reaction Mo((CH3)3CN)2(N(CH3)2)2* + O* → Mo((CH3)3CN)2(CH3NCH2)(N(CH3)2)* + OH* on Mo(111)
functional: r²SCAN+rVV10//rev-vdW-DF2
remark: the same calculation in rev-vdW-DF2 missed its lab check
activation barrier from the separately adsorbed reactants: 0.61 eV

reaction of adsorbed cyclo[C(CHCH₂)CHCHCHCHCH] with adsorbed O to adsorbed cyclo[C(CHCH)CHCHCHCHCH] and OH on Ru(0001)
functional: optB88-vdW//rev-vdW-DF2
remark: the same calculation in rev-vdW-DF2 missed its lab check
activation barrier from the separately adsorbed reactants: 1.58 eV